[PBE0-D3(BJ)] gaseous ScCl2(OEt): R(Sc-Cl), central atom-ligand = 2.304 Å, R(Sc-O), central atom-ligand = 1.816 Å, IAO partial charge of the central Sc atom = 1.36 e, central-atom Sc charge from Bader charge analysis = 2.04 e
[PBE0-D3(BJ)] gaseous ScCl3(NHMe2): R(Sc-Cl), central atom-ligand = 2.306 Å, R(Sc-N), central atom-ligand = 2.235 Å, IAO partial charge of the central Sc atom = 1.24 e, central-atom Sc charge from Bader charge analysis = 2.00 e
[ωB97X-D3(BJ)] gaseous ScCl2(OMe), name: dichloro(methoxo)scandium: central atom–ligand distance d(Sc–Cl) = 2.302 Å, distance between Sc and O = 1.820 Å, Cl–Sc–Cl valence angle = 123 °, chlorine–scandium–oxygen angle = 119 °
[ωB97X-D3(BJ)] homogeneous gas reaction ScCl3 + SiCl3 → ScCl2 + SiCl4 (abstraction route): Sc–Cl bond distance (reacting bond, first reactant) = 2.27 Å, Mayer's bond order for the reacting scandium-chlorine bond in the first-listed reactant = 1.09, Hirshfeld atomic charge on scandium in reactant 1 = 0.70 e
[ωB97X-D3(BJ)] transition state for the gas-phase protolysis reaction ScCl3 + N2H4 → Sc(NH2NH)Cl2 + HCl, via the spin-singlet route: length of the breaking Sc–Cl bond = 2.68 Å, MBO(Sc–Cl) for the breaking bond = 0.36, length of the breaking H–N bond = 2.02 Å, MBO(H–N) for the breaking bond = 0.04, r(Sc–N) for the bond being formed = 2.01 Å, forming-bond Sc-N Mayer BO = 1.21
[ωB97X-D3(BJ)] gaseous ScCl2(SH)⁺, doublet, cation of: dichloro(sulfanyl)scandium: central atom–ligand distance d(Sc–Cl) = 2.207 Å, distance between Sc and S = 2.612 Å, Cl–Sc–Cl valence angle = 119 °, θ_min(Cl–Sc–S) = 97 °, widest angle at scandium between Sc–Cl and Sc–S bonds = 99 °
[ωB97X-D3(BJ)] ScCl3 + HN(CH3)2 → Sc(N(CH3)2)Cl2 + HCl (protonolysis, gas phase): Sc–Cl bond distance (reacting bond, first reactant) = 2.27 Å, Mayer's bond order for the reacting scandium-chlorine bond in the first-listed reactant = 1.09, Hirshfeld atomic charge on scandium in reactant 1 = 0.70 e, reacting H-N bond distance in reactant 2 = 1.01 Å, Mayer bond order of the reacting H-N bond in the second reactant = 0.98
[ωB97X-D3(BJ)] gaseous ScCl3(AsH3), name: (arsine)trichloroscandium: central atom–ligand distance d(Sc–Cl) = 2.289 Å, distance between Sc and As = 2.742 Å, θ_min(As–Sc–Cl) = 94 °, widest angle at scandium between Sc–As and Sc–Cl bonds = 95 °, Cl-Sc-Cl bond angle (min.) = 119 °, largest ∠Cl–Sc–Cl = 120 °
[ωB97X-D3(BJ)] gas-phase protolysis ScCp3 + HCl → ScCp2Cl + CpH: length of the new scandium–chlorine bond in the first reaction product = 2.37 Å, Sc–Cl Mayer bond order in the first product (new bond) = 1.00, Hirshfeld charge q(Sc) in the first product = 0.44 e, length of the newly formed H–C bond in the second product = 1.11 Å, H–C Mayer bond order in the second product (new bond) = 0.92